Calculated properties

DFT-HSE06 predicts that W_{i} in Si (q = +1, S = 1/2, approximately C_3v symmetry) (remark: sensitive to the k-mesh) has a N↑ − N↓ summed over all Si atoms of 0.60 electrons and a N↑ − N↓ summed over all W atoms of 0.40 electrons.